DFT results

CH<sub>2</sub>NH(ad) → CHNH(ad) + H(ad) on β-Mo<sub>2</sub>N(001) (Mo/N-terminated)
functional: optB88-vdW//rev-vdW-DF2
remark: not checked against measurements
reaction energy (each species adsorbed separately): 0.03 eV

gaseous GaEt3, name: triethylgallium (TEGa)
functional: binary-encounter-Bethe (BEB) theory on Hartree-Fock orbitals with an ωB97M-V threshold
remark: not checked against measurements
total electron-impact ionization cross section at 70 eV: 20.3 Å²
total electron-impact ionization cross section at 100 eV: 19.7 Å²
total electron-impact ionization cross section at 200 eV: 15.6 Å²
total electron-impact ionization cross section at 500 eV: 9.29 Å²
total electron-impact ionization cross section at 1000 eV: 5.70 Å²

low-density amorphous InGaZnO<sub>4</sub> (5.24 g/cm³), O atom (bonded to 1 In, 1 Ga and 1 Zn at 1.82 to 2.05 Å) (the higher in coupling of 2 such), non-defective cell, melt-quench realization 5
functional: HSE06 on r²SCAN geometries
remark: such values missed their lab check; a learned potential made the glass
quadrupole coupling C_Q of ¹⁷O: 5.71 MHz

the reaction Mo(PhMe)2* + O* → Mo(PhMe)* + cyclo[C(CH3)(O)CHCHCHCHCH]* on Mo(110)
functional: r²SCAN+rVV10//rev-vdW-DF2
remark: this method puts whole depositions too far uphill
reaction energy (each species adsorbed separately): -1.71 eV